* orthorhombic LiV2OF7 (Imm2): r²SCAN+U enthalpy of formation -2.94 eV/atom
* Ag2Au4S3 (Pnn2): DFT-HSE06 computed bandgap energy 1.57 eV
* TaNbS2Br2 (Cm): optB86b-vdW net spin moment 0.00 μB per atom
* H6P2O5Cl2 (P1): r²SCAN+D4 net spin moment 0.00 μB per atom
* B2O2NH (Cc): DFT-HSE06 computed bandgap energy 7.81 eV
* hexagonal AgReN2 (P63/mmc): DFT-r2SCAN net spin moment 0.00 μB per atom
* orthorhombic CsBaBr3 (Cmcm): DFT-r2SCAN enthalpy of formation -2.31 eV/atom
* orthorhombic Li5Sn (Immm): DFT-r2SCAN crystallographic density Dx 2.40 g/cm^3, signed distance to the hull of all other phases (positive above) 31 meV per atom, cohesive energy per atom 2.17 eV/atom, density of states at the Fermi level 0.17 per eV per atom